{"formula": "gaseous [(NbCl5)2]⁻", "case": "doublet, anion of: niobium pentachloride dimer", "xc": "ωB97X-D3(BJ)", "min. signed Hirshfeld charge on one Nb atom [e]": 0.53, "most positive niobium Hirshfeld atomic charge [e]": 0.70, "min. signed Hirshfeld charge on one Cl atom [e]": -0.29, "most positive chlorine Hirshfeld atomic charge [e]": -0.17, "minimum Hirshfeld spin population on any Nb atom": 0.01, "highest Hirshfeld atomic spin density on any Nb atom": 0.80}